First-principles data

At the PBEsol level, neutral interstitial Hf in HfMg3Zr12 in P4/mmm, No. 123 (32-atom simulation cell) shows a density of states within about 0.4 eV of the Fermi energy of 1.126 states/eV per atom. According to r2SCAN, an As dopant on a Sn site in Cu2HgSnTe4 in I-42m, No. 121 (substitution level 1/4) has a lattice constant a of 6.254 angstrom, a lattice constant c of 12.30 angstrom, a mean dopant–neighbour distance over the 4 closest atoms of 2.748 angstrom and a change in average atomic volume of -0.736 %. According to PBEsol, the (101) facet of B2Mn3 in P4/mbm, No. 127 (7.7 Å thick layer) has a density of states within about 0.2 eV of the Fermi energy of 0.904 states/eV per atom, a degree of spin polarisation around EF of 14.32 % and a highest spin moment of any atom of 2.896 μ_B. At the PET-OMAD-S (machine-learned potential) level, As2Cd in P2_1/c, No. 14 shows a volume per atom of 27.1 Å³/atom. At the PBEsol level, a neutral Al vacancy in AlO6RuSr2 in Fm-3m, No. 225 (40 atoms per supercell, pure elements as reference) (remark: not the ground state; doubtful) shows a ΔEf of 8.44 eV. According to r2SCAN, the (101) facet of I4SeTl2 in I4/mmm, No. 139 (17.6 Å thick layer) has an electron affinity χ of 4.05 eV. According to r2SCAN, V4Pt5Au in P4/mmm has a volume per atom of 14.5 Å³/atom. At the PBEsol level, the (10-11) facet of Bi2PSn4 in R-3m, No. 166 (7.4 Å thick layer) shows a vacuum work function of 4.11 eV. At the r²SCAN+rVV10 level, a Zn dopant on a Fe site in FePTa4 in P4/mcc, No. 124 (substitution level 1/4) shows a density of states within about 0.4 eV of the Fermi energy of 0.732 states/eV per atom. At the HSE06 level, Cd3STe3Zn in Amm2, No. 38 shows a volume per atom of 31.1 Å³/atom. At the r2SCAN level, the (11-20) facet of InNTi2 in R-3m, No. 166 (6.1 Å thick layer) shows a surface formation energy of 1.81 J m⁻². At the PBEsol level, the (100) facet of CoCu2O2Se2Sr2 in I4/mmm, No. 139 (7.8 Å thick layer) shows a vacuum work function of 3.80 eV. According to HSE06, a neutral Si vacancy in CGe3Si2 in I-4m2, No. 119 (54-atom simulation cell) has a density of states within about 0.4 eV of the Fermi energy of 0.067 states/eV per atom. According to WC, the (010) surface of RhBi2 in P21/c (13.6 Å film) has a vacuum work function of 4.24 eV. According to r2SCAN, the (10-10) facet of Ba2Rh in P-3m1, No. 164 (15.4 Å thick layer) has a vacuum work function of 1.83 eV. According to PBEsol, the (11-20) surface of CsMnBiCl6 in P312 (13.7 Å film) has an electron affinity χ of 3.61 eV.